PSF3 (space group Pmn21) (at 8 GPa) was studied in AK13, where its electron effective mass equals 2.93 m_e.

InGa₃S₄ (indium gallium sulfide) (space group R3m, #160) was studied in HSE06+D3, where its lattice constant a equals 3.658 Å, its lattice constant c equals 48.25 Å, its density equals 4.029 g/cm³ and its mean distance to the nearest neighbour equals 2.380 Å.

HgTl₂PbBr₄ (mercury thallium lead bromide) (space group C2/m, #12) (-1.5% biaxial strain in the (100) plane) was studied in PBEsol, where its electron effective mass equals 0.29 m_e.

Cd₅SSeTe₃ (space group Cm, #8) (+3% biaxial strain in the (001) plane) was studied in HSE06, where its volume equals 32.4 Å³/atom.